Computed values

PBE+D3(BJ) run on rhombohedral AlGa5As6 (R3), As_Ga[0] center (site 1 of 3), 24-atom cell, μi = μi(pure element) (remark: doubtful: it includes the strain energy of another functional's geometry) finished: ΔEf = 1.95 eV
rSCAN run on triclinic ordered Sb2S0.5Te2.5 (P1), S_Te[0] center (site 4 of 5), 30-atom cell, μi = μi(pure element) (remark: doubtful: it includes the strain energy of another functional's geometry) finished: ΔEf = -0.24 eV
PBE+D3(BJ) run on hexagonal ReSnS4 (P-6m2), V_S[0] center (next to 3 Sn), 24-atom cell, μi = μi(pure element) finished: ΔEf = 1.39 eV
MACE-MPA-0 (machine-learned potential) run on SnSi3 (P3m1), neutral Si vacancy (next to 1 Si and 3 Sn), 36-atom cell, Si-rich finished: ΔEf = 0.76 eV
GGA-PBE run on cubic ordered Mg0.75Zn0.25O (Pm-3m), V_Mg[0] center, 32-atom cell, μi = μi(pure element) finished: ΔEf = 7.28 eV
optB88-vdW run on hexagonal MoNbTe4 (P-6m2), Mo_i[0] center, 24-atom cell, μi = μi(pure element) (remark: doubtful: it includes the strain energy of another functional's geometry) finished: ΔEf = 1.81 eV
PET-OMat-S (machine-learned potential) run on ZnGeCl6, neutral Zn vacancy in a sheet, 32-atom cell, from the pure elements finished: ΔEf = 5.23 eV
DFT-LDA run on orthorhombic SnGeSi2O8 (Cmmm), V_O[0] center (next to 1 O, 2 Si and 1 Sn), 24-atom cell, μi = μi(pure element) (remark: doubtful: it includes the strain energy of another functional's geometry) finished: ΔEf = 4.35 eV
GGA-PBEsol run on trigonal InScYN3 (P3m1), Li_i[0] center, 24-atom cell, μi = μi(pure element) finished: ΔEf = 2.44 eV
r²SCAN run on rhombohedral ordered Cd0.5Zn0.5Se (R3m), V_Se[0] center (next to 3 Cd and 1 Zn), +2% equibiaxial strain in (0001) ∥ cubic {111}, supercell size: 28 atoms, pure elemental reservoirs (remark: doubtful: it includes the strain energy of another functional's geometry) finished: ΔEf = 2.50 eV
SevenNet-l3i5 (machine-learned potential) run on cubic Pd2Zr4O (Fd-3m), H_i[0] center, 28-atom cell, μi = μi(pure element) finished: ΔEf = 1.44 eV
SevenNet-0 (machine-learned potential) run on tetragonal lanthanum aluminium oxide (I4/mcm), O_i[0] center, 40-atom cell, μi = μi(pure element) finished: ΔEf = 2.20 eV